Formula	Case	Functional	Remark	O K-edge XAS onset energy averaged over 32 sites (at a cross section of 0.25 Mb, broadened by 1 eV, aligned to the experimental ZnO peak) [eV]	Lowest O K-edge XAS onset energy among 32 sites (at a cross section of 0.25 Mb, broadened by 1 eV, aligned to the experimental ZnO peak) [eV]	Onset energy E_onset of the O K absorption edge at 0.25 Mb (largest of 32 site values, 1 eV broadening, calibrated against the measured ZnO peak) [eV]	SD (1σ) of the O K-edge XANES onset energy over 32 sites [eV]	O K-edge absorption onset averaged over the 4 sites bonded to 2 Ga and 1 Zn (0.25 Mb threshold, 1 eV broadening, calibrated to the measured ZnO peak) [eV]	O K-edge absorption onset averaged over the 3 sites bonded to 1 Ga and 3 Zn (0.25 Mb threshold, 1 eV broadening, calibrated to the measured ZnO peak) [eV]
amorphous In-Ga-Zn oxide (In:Ga:Zn = 2:1:2)	random O atom, defect-free	r2SCAN with half a core hole	such values missed their lab check; a learned potential made the glass	531.85	530.82	533.02	0.59	532.65	532.64